| formula | system | functional | remark | result |
|---|---|---|---|---|
| the reaction Mo(CH2CHCH2)Cp(CO)2* → Mo(CH2CHCH2)Cp(CO)* + CO* on Mo(110) precovered with 1.7 CH2CHCH2 per nm² | 1.75 nm² cell | harmonic transition-state theory on optB88-vdW//rev-vdW-DF2 | the same calculation in rev-vdW-DF2 missed its lab check on clean surfaces' barriers; an adsorbed state may be short-lived; may be too fast, as any rise to the separated fragments isn't counted | log10 of the forward rate coefficient in s⁻¹ at 200 °C 11.4; log10 of the forward rate coefficient in s⁻¹ at 300 °C 11.7; log10 of the forward rate coefficient in s⁻¹ at 400 °C 11.9 |
| reaction Ru(Me-amd)2* + O* → Ru(CH3NC(CH3)NCH2)(Me-amd)* + OH* on Ru(0001) | Me-amd: N,N'-dimethylacetamidinate | harmonic transition-state theory on rev-vdW-DF2 | this method missed its lab check on barriers | log10(k_f/s⁻¹) at 200 °C, per site at unit coverages -1.5; log10(k_f/s⁻¹) at 300 °C, per site at unit coverages 1.0; log10(k_f/s⁻¹) at 400 °C, per site at unit coverages 2.8; log10 of the reverse rate constant in s⁻¹ at 300 °C, per site at unit coverages 3.0 |